Computed values

[vdW-DF-C09] Ba2 Cu1 Ir1 O6 (space group I4/m), (100)-plane biaxial strain: +3% (remark: doubtful: a missing or small moment may come from starting with too little spin, or none): electronic DOS in a window of about ±0.2 eV centered on the Fermi energy = 1.041 states/eV per atom, largest on-site spin moment = 0.000 Bohr magnetons
[hybrid DFT (HSE06)] B2 Se1 Sn4 Te1 (space group P-6m2): electronic DOS in a window of about ±0.2 eV centered on the Fermi energy = 0.298 states/eV per atom
[DFT (r2SCAN)] Rh1 Ti2 (space group I4/mmm), external pressure of 7.5 GPa: electronic DOS in a window of about ±0.2 eV centered on the Fermi energy = 0.391 states/eV per atom, avg. Fermi velocity vF = 4.800 10⁵ m/s
[DFT (r2SCAN)] BaCuTe2 (space group P4/nmm), -0.5% biaxial strain in the (001) plane: electronic DOS in a window of about ±0.2 eV centered on the Fermi energy = 0.200 states/eV per atom, elastic strain energy = 0.408 meV/atom, average in-plane stress (tensile positive) = -0.475 GPa
[revTPSS] HgTe (mercury telluride) (space group P6_3/mmc), external pressure of 4 GPa (remark: doubtful): electronic DOS in a window of about ±0.2 eV centered on the Fermi energy = 0.372 states/eV per atom
[DFT-PBEsol] InBi (indium bismuthide) (space group P4/nmm), +2.4% biaxial strain in (110), no Poisson relaxation (remark: doubtful: it relaxed to a cell whose proportions differ from the given one's by over 8%): electronic DOS in a window of about ±0.2 eV centered on the Fermi energy = 0.281 states/eV per atom, avg. Fermi velocity vF = 6.333 10⁵ m/s, elastic strain energy = 9.002 meV/atom, average in-plane stress (tensile positive) = 1.888 GPa
[DFT-PBEsol] Nb1 Ta4 W5 (space group P4/mmm): electronic DOS in a window of about ±0.2 eV centered on the Fermi energy = 0.678 states/eV per atom, G_VRH = 80.89 GPa, E_Hill = 220.0 GPa, elastic constant C11 = 385.0 GPa, elastic constant C12 = 195.8 GPa, elastic constant C13 = 201.2 GPa
[rMS-RPBEl] Ga1 La6 Lu1 O1 (space group F-43m): electronic DOS in a window of about ±0.2 eV centered on the Fermi energy = 1.186 states/eV per atom